crystal; symmetry; system; method; result
LiZnP (lithium zinc phosphide); F-43m; (110)-oriented surface, film thickness 14.2 Å; PBE; "average nearest-neighbor distance 2.452 Å; slab thickness between the outermost nuclei 12.58 Å; shortest interatomic distance 2.365 Å"
TaAsBr; R3m; sheet, 2-layer; PBE+D3(BJ); "average nearest-neighbor distance 2.607 Å; thickness t measured between outermost atomic centres 9.774 Å; avg. interlayer spacing 6.324 Å"
ordered W0.4Mo0.6; C2/m; (100)-oriented surface, film thickness 6.4 Å; PBEsol; "average nearest-neighbor distance 2.602 Å; slab thickness between the outermost nuclei 4.833 Å; shortest interatomic distance 2.555 Å"
Ni2BaAsP; I4mm; (100)-oriented surface, film thickness 5.9 Å; PBEsol; "average nearest-neighbor distance 2.421 Å; slab thickness between the outermost nuclei 4.640 Å; shortest interatomic distance 2.142 Å"
ordered In0.2Ga0.8Sb; R3m; (11-20)-oriented surface, film thickness 4.5 Å; PBE; "average nearest-neighbor distance 2.665 Å; slab thickness between the outermost nuclei 3.158 Å; shortest interatomic distance 2.642 Å"
PtIrGeSi; Pmn21; (100)-oriented surface, film thickness 3.6 Å; PBEsol; "average nearest-neighbor distance 2.373 Å; slab thickness between the outermost nuclei 2.971 Å; shortest interatomic distance 2.323 Å"
Ga5AlP6 (gallium aluminum phosphide); Cm; (010)-oriented surface, film thickness 5.8 Å; PBEsol; "average nearest-neighbor distance 2.335 Å; slab thickness between the outermost nuclei 4.263 Å; shortest interatomic distance 2.318 Å"
BiSb3SeTe5; Cm; sheet, number of layers: 1; PBE+D3(BJ); "average nearest-neighbor distance 2.999 Å; thickness t measured between outermost atomic centres 7.432 Å; lattice parameter a 4.224 Å; b 7.322 Å"
SrBi2O6 (strontium bismuth oxide); P-31m; (11-20)-oriented surface, film thickness 5.6 Å; r2SCAN; "average nearest-neighbor distance 2.077 Å; slab thickness between the outermost nuclei 4.737 Å; shortest interatomic distance 1.947 Å"
PbSe (lead selenide); Cmcm; sheet, number of layers: 1; rev-vdW-DF2; "average nearest-neighbor distance 2.823 Å; thickness t measured between outermost atomic centres 2.861 Å; lattice parameter a 4.375 Å"
intermetallic Ni2In3; P-3m1; (10-10)-oriented surface, film thickness 3.8 Å; PBEsol; "average nearest-neighbor distance 2.479 Å; slab thickness between the outermost nuclei 2.802 Å; shortest interatomic distance 2.397 Å"
NbSiC2; P63mc; (11-20)-oriented surface, film thickness 4.8 Å; PBEsol; "average nearest-neighbor distance 1.878 Å; slab thickness between the outermost nuclei 3.279 Å; shortest interatomic distance 1.794 Å"
Na2PdC2 (sodium palladium carbide); P-3m1; (11-20)-oriented surface, film thickness 8.9 Å; r2SCAN; "average nearest-neighbor distance 1.896 Å; slab thickness between the outermost nuclei 6.454 Å; shortest interatomic distance 1.263 Å"
Ru; Fm-3m; (001)-oriented surface, film thickness 13.2 Å; PBEsol; "average nearest-neighbor distance 2.613 Å; slab thickness between the outermost nuclei 11.14 Å; shortest interatomic distance 2.583 Å"
ordered Mg0.5Cd0.5Se; P3m1; (11-20)-oriented surface, film thickness 6.5 Å; PBE; "average nearest-neighbor distance 2.568 Å; slab thickness between the outermost nuclei 4.706 Å; shortest interatomic distance 2.521 Å"
MoSeTe; P63mc; sheet, 2-layer; rev-vdW-DF2; "average nearest-neighbor distance 2.606 Å; thickness t measured between outermost atomic centres 10.29 Å; avg. interlayer spacing 6.807 Å"
Na2CsBO3; -; (100) film, thickness ≈ 9 Å, Se substituted for the outermost O; PBE; "average nearest-neighbor distance 1.991 Å; thickness t measured between outermost atomic centres 10.34 Å; distance from a substituted site to the nearest host atom in the film 2.180 Å"
intermetallic YSn3; Pm-3m; (111)-oriented surface, film thickness 10.6 Å; LDA; "average nearest-neighbor distance 3.108 Å; slab thickness between the outermost nuclei 8.121 Å; shortest interatomic distance 3.062 Å"
NiSi2 (nickel silicide); Fm-3m; (111)-oriented surface, film thickness 9.3 Å; PBEsol; "average nearest-neighbor distance 2.311 Å; slab thickness between the outermost nuclei 7.554 Å; shortest interatomic distance 2.300 Å"
NbW2Mo3; C2/m; (100) surface, 14.2 Å film; r2SCAN; "average nearest-neighbor distance 2.679 Å; slab thickness between the outermost nuclei 12.55 Å; shortest interatomic distance 2.558 Å"
SnMg2SiN4; I-4; (100)-oriented surface, film thickness 4.7 Å; PBEsol; "average nearest-neighbor distance 1.898 Å; slab thickness between the outermost nuclei 2.517 Å; shortest interatomic distance 1.749 Å"
Mn2BiAs (manganese bismuth arsenide); P-6m2; (11-20)-oriented surface, film thickness 3.8 Å; PBEsol; "average nearest-neighbor distance 2.468 Å; slab thickness between the outermost nuclei 2.995 Å; shortest interatomic distance 2.392 Å"
HfRhGa; P-62m; (10-10) surface, 18.8 Å film; PBE; "average nearest-neighbor distance 2.652 Å; slab thickness between the outermost nuclei 17.07 Å; shortest interatomic distance 2.589 Å"
delafossite CuYO2; R-3m; (11-20)-oriented surface, film thickness 5.3 Å; PBEsol; "average nearest-neighbor distance 1.891 Å; slab thickness between the outermost nuclei 3.277 Å; shortest interatomic distance 1.792 Å"
intermetallic Mn2Fe2Co; C2/m; (100)-oriented surface, film thickness 11.5 Å; PBEsol; "average nearest-neighbor distance 2.376 Å; slab thickness between the outermost nuclei 10.27 Å; shortest interatomic distance 2.368 Å"
CsSi (cesium silicide); Cmcm; (001)-oriented surface, film thickness 7.8 Å; PBEsol; "average nearest-neighbor distance 2.987 Å; slab thickness between the outermost nuclei 7.391 Å; shortest interatomic distance 2.199 Å"
ilmenite-type TiCoO3; -; (0001)-oriented surface, film thickness 14.0 Å; PBE; "average nearest-neighbor distance 1.905 Å; slab thickness between the outermost nuclei 12.26 Å; shortest interatomic distance 1.859 Å"
CaBe2Ge2 (calcium beryllium germanide); P4/nmm; (100)-oriented surface, film thickness 4.0 Å; PBE; "average nearest-neighbor distance 2.406 Å; slab thickness between the outermost nuclei 2.419 Å; shortest interatomic distance 2.234 Å"
HfWO4 (hafnium tungsten oxide); Cmmm; (010)-oriented surface, film thickness 3.5 Å; r2SCAN; "average nearest-neighbor distance 1.989 Å; slab thickness between the outermost nuclei 2.434 Å; shortest interatomic distance 1.951 Å"
AlN (aluminum nitride); -; (10-10)-oriented surface, film thickness 10.8 Å; PBEsol; "average nearest-neighbor distance 1.840 Å; slab thickness between the outermost nuclei 8.900 Å; shortest interatomic distance 1.768 Å"
CoNiSi2; Pmc21; (010) surface, 11.7 Å film; PBE; "average nearest-neighbor distance 2.257 Å; slab thickness between the outermost nuclei 10.67 Å; shortest interatomic distance 2.212 Å"
intermetallic FeNiZnSn; P4mm; (110)-oriented surface, film thickness 8.6 Å; PBE; "average nearest-neighbor distance 2.529 Å; slab thickness between the outermost nuclei 7.322 Å; shortest interatomic distance 2.461 Å"